When hcp elemental iron (P6<sub>3</sub>/mmc) (applied [11-20]–[1-100] shear of +1.2%) is calculated with AM05, the average DOS within approximately ±0.2 eV of the Fermi level is 1.180 states/eV per atom and the Fermi-surface average of v<sub>F</sub> is 3.669 10⁵ m/s.
We ran DFT (PBEsol) on Pt5CuP (P4/mmm) (+1.5% biaxial strain in the (001) plane) and found that its average DOS within approximately ±0.2 eV of the Fermi level is 0.821 states/eV per atom, its strain energy E<sub>s</sub> is 6.621 meV per atom and its mean in-plane stress (negative in compression) is 4.681 GPa.
We ran DFT (PBEsol) on NbCu2Al (P4/mmm) (remark: doubtful) and found that its average DOS within approximately ±0.2 eV of the Fermi level is 0.538 states/eV per atom and its Fermi-surface average of v<sub>F</sub> is 5.412 10⁵ m/s.
When ZrMoWN3 (Imm2) (on the lattice of ZrMoCrN3) is calculated with AM05, the average DOS within approximately ±0.2 eV of the Fermi level is 0.475 states/eV per atom.
When TiNiSi<sub>3</sub> (titanium nickel silicide) (Cmmm) is calculated with hybrid DFT (HSE06), the average DOS within approximately ±0.2 eV of the Fermi level is 0.194 states/eV per atom.
We ran TM on Ti3MoRu3Co (P4mm) (+3% biaxial strain in the (100) plane) and found that its average DOS within approximately ±0.2 eV of the Fermi level is 0.524 states/eV per atom, its spin polarisation near the Fermi level is -4.01 % and its largest single-site spin moment (m<sub>max</sub>) is 1.455 μ_B.
When K<sub>2</sub>TaBr<sub>6</sub> (potassium tantalum bromide) (Fm-3m) is calculated with DFT (PBEsol), the average DOS within approximately ±0.2 eV of the Fermi level is 0.855 states/eV per atom.
We ran DFT-LDA on WIr2Co (Ama2) and found that its average DOS within approximately ±0.2 eV of the Fermi level is 0.713 states/eV per atom.
When the Sc-Ir-Al compound Sc<sub>2</sub>Ir<sub>2</sub>Al (Immm) is calculated with hybrid DFT (HSE06), the average DOS within approximately ±0.2 eV of the Fermi level is 0.319 states/eV per atom.
When the Zr-Mn compound Zr<sub>2</sub>Mn (I4/mmm) is calculated with TPSS, the average DOS within approximately ±0.2 eV of the Fermi level is 1.254 states/eV per atom and the Fermi-surface average of v<sub>F</sub> is 2.587 10⁵ m/s.
We ran rev-vdW-DF2 on Nb3Se2 (I4/mmm) (+2% biaxial strain in the (001) plane) and found that its average DOS within approximately ±0.2 eV of the Fermi level is 0.472 states/eV per atom, its strain energy E<sub>s</sub> is 15.86 meV per atom and its mean in-plane stress (negative in compression) is 6.460 GPa.
We ran DFT (PBEsol) on Ta<sub>2</sub>Co<sub>6</sub>B (tantalum cobalt boride) (Fm-3m) (ISPIN = 1) and found that its average DOS within approximately ±0.2 eV of the Fermi level is 0.772 states/eV per atom and its energy difference ΔE relative to the calculation started from ferromagnetic (FM) order is 1.41 meV per Co atom.
When the Sc-Ru-Rh-Ga compound Sc<sub>3</sub>RuRh<sub>2</sub>Ga<sub>3</sub> (P-62m) is calculated with MS-B86bl (remark: doubtful), the average DOS within approximately ±0.2 eV of the Fermi level is 0.710 states/eV per atom.
We ran rev-vdW-DF2 on WV<sub>2</sub>Se<sub>4</sub>Te<sub>2</sub> (P3m1) (ISPIN = 1) and found that its average DOS within approximately ±0.2 eV of the Fermi level is 0.966 states/eV per atom and its energy difference E − E<sub>FM</sub> (reference initialized as FM) is 53.21 meV per V atom.
We ran PBEsol+D3(BJ) on the Sr-Ca-Zn compound Sr<sub>4</sub>CaZn (P4/mmm) and found that its average DOS within approximately ±0.2 eV of the Fermi level is 1.189 states/eV per atom.
When the Pt-Zn compound Pt<sub>2</sub>Zn (Fd-3m) is calculated with r2SCAN+SOC, the average DOS within approximately ±0.2 eV of the Fermi level is 0.785 states/eV per atom.